{"formula": "first transition state (TS1) in the aqueous reaction of F⁻ with Zr(OH)3-OZr(OH)3 (ZrO2 model cluster, Zr-O scission)", "case": "1 further explicit water, etchant at 1 mol/L, a path on which the metal first binds the new group; at this point: Zr-F forms", "xc": "ωB97M-V/SMD//B3LYP-D4", "Zr-O Wiberg bond order (bond to the leaving group)": 0.93, "intrinsic atomic orbital charge on the central Zr [e]": 1.79, "intrinsic atomic orbital charge on the leaving O [e]": -0.86, "Zr-F Wiberg bond order (forming bond)": 0.06}
{"formula": "transition state of neutral hydrolysis of the Zr-O bond in Zr(OH)3-OZr(OH)3 (ZrO2 cluster) in aqueous solution", "case": "6 further explicit waters, in pure water, hydrolysis; at this point: Zr-O breaks", "xc": "ωB97M-V/SMD//B3LYP-D4", "Zr-O Wiberg bond order (bond to the leaving group)": 0.05, "intrinsic atomic orbital charge on the central Zr [e]": 1.79, "intrinsic atomic orbital charge on the leaving O [e]": -0.72}